Simulation summary

* Mg2PtIn in P63/mmc: r²SCAN density ρ 7.60 g/cc, signed distance to the hull of all other phases (positive above) 16 meV per atom, cohesive energy 3.49 eV atom⁻¹, density of states at the Fermi level 0.32 per eV per atom
* AlCrO6V2 in Ibca: HSE06 volume per atom 9.8 Å^3/atom
* CSi in Pnma: r²SCAN high-frequency dielectric constant ε∞ (r2SCAN) 6.57; vs experiment: CSi (α): electronic permittivity 6.7 (from n squared)
* BaO6Pt2Sr in P21/c: r²SCAN elongation of the crystal's equilibrium form 3.2, Wulff shape flatness 1.1, area fraction of the dominant facet family in the Wulff shape 29 %, surface energy weighted by Wulff facet area fractions 0.74 J/m2, energy of formation for a particle 5 nanometres in size -1.616 eV atom⁻¹, ECS sphericity 0.78
* Cs6Pb5InBr18 in P-1: r²SCAN+rVV10 volume per atom 38.9 Å^3/atom
* Li2Fe3Ni18B6 in R-3m, (0001) surface: r²SCAN r2SCAN E_ads(H2O, molecular) -0.63 eV
* Cr2TiO8 in P213: r²SCAN+rVV10 density ρ 2.98 g/cc, signed distance to the hull of all other phases (positive above) 12 meV per atom, cohesive energy 5.35 eV atom⁻¹
* Ga6In9K2O24Tl in P-3m1: r²SCAN volume per atom 12.4 Å^3/atom
* B8HfIn6O24Pb in R-3: DD-r²SCANH with spin-orbit coupling calculated energy band gap 5.01 eV
* CsBaBi2Nb3O12 in R32: r²SCAN E_f -2.47 eV atom⁻¹
* FeNi2 in I4/mmm: r²SCAN volume per atom 10.9 Å^3/atom
* Hf2N2Te in P42/nmc: a search for surface states (r²SCAN) calculated energy range of the band gap covered by surface states 0.12 eV, calculated band gap narrowing due to occupied surface states 0.03 eV, calculated extension of empty surface states into the gap from the conduction band edge 0.09 eV
* Al5FeHf2Ir3Os6Ta2Zr in P1, (010) slab, spin polarization neglected: r²SCAN (remark: may be polar) surface energy per unit area 3.04 J/m2
* CuK2Li13O16Si4 in C2/m: r²SCAN E_f -2.43 eV atom⁻¹
* YAl3C3 in P63/mmc: r²SCAN shear modulus G 146 GPa, modulus of elasticity 340 GPa
* Li2S8TiZn5 in P-4, (102) slab: r²SCAN (remark: may be polar) surface energy per unit area 0.61 J/m2